First-principles data

compound & space group & case & method & result \\
\hline
L12 Ni3Sn & Pm-3m & -1.2% uniaxial strain along [001] & PET-OMat-S (machine-learned potential) & E$_{strain}$ 0.828 meV atom⁻¹; stress along the uniaxial loading direction (positive for tension) -1.703 GPa \\
KMnVF$_{6}$ & P312 & biaxially strained by -3% in the (0001) plane & CHGNet 0.3.0 (machine-learned potential) & E$_{strain}$ 4.890 meV atom⁻¹; average in-plane stress (tensile positive) -1.591 GPa \\
TiPt$_{9}$Cu$_{2}$ & I4/mmm & 67% unlike-species pairs, I4/mmm ordering & r²SCAN & density of states N(E) averaged over approximately E$_{F}$ ± 0.4 eV 0.868 states/eV per atom; total-energy difference E − E(ordered P4/mmm) 13.04 meV atom⁻¹ \\
La$_{2}$Cu$_{2}$AlGa$_{5}$ & Amm2 & +1.2% [001] uniaxial strain & HISS+SOC & density of states N(E) averaged over approximately E$_{F}$ ± 0.2 eV 0.272 states/eV per atom \\
La$_{2}$FeAlSe$_{6}$ & Fm$\bar{3}$m & - & GGA-PBEsol & formation energy per atom -0.99 eV/atom \\
HfWO$_{5}$ & Pm & +2% equibiaxial strain in (001), other strain components zero & HSE06@PBE & calculated band gap 3.21 eV \\
C2N4O4S3 & C2/c & at 3 GPa & r2SCAN+D3(BJ) & average electron effective mass 2.45 m₀ \\
InGa$_{5}$B$_{2}$P$_{8}$ & R3m & -1.6% [0001] uniaxial strain & GGA-PBEsol & cell volume per atom 18.3 Å3/atom \\